DFT results

AuIn$_{6}$Bi$_{2}$ (110) surface (space group P2/m), t$_{film}$ = 7.6 Å by r2SCAN meta-GGA (remark: doubtful) => vacuum work function 3.99 eV
YAg$_{2}$In, (110) slab, t ≈ 10 Å, outermost Ag atoms replaced with Cu by DFT (PBEsol) => vacuum work function 3.52 eV
SrMg$_{2}$InSn (100) surface (space group I4mm), t$_{film}$ = 11.7 Å by r²SCAN+SOC (remark: doubtful: the k-mesh, or the interpolation on it, may be too coarse) => vacuum work function 3.62 eV
V$_{3}$Ru$_{4}$Ni (100) surface (space group I4/mmm), t$_{film}$ = 10.5 Å by r2SCAN meta-GGA => vacuum work function 4.82 eV
Sn$_{4}$S$_{5}$ (001) surface (space group I4/m), t$_{film}$ = 5.5 Å by DFT (PBEsol) => vacuum work function 4.64 eV
Sc5ZrRh4 (space group P4/mmm), (110) surface, 9.0 Å film by v2-sregTM => vacuum work function 3.95 eV
Nb5W4Mo (space group P4/mmm), (101) surface, 12.6 Å film by HISS => vacuum work function 3.87 eV
PdNiIn$_{3}$ (10-10) surface (space group P-3m1), t$_{film}$ = 7.7 Å by r2SCAN meta-GGA => vacuum work function 4.38 eV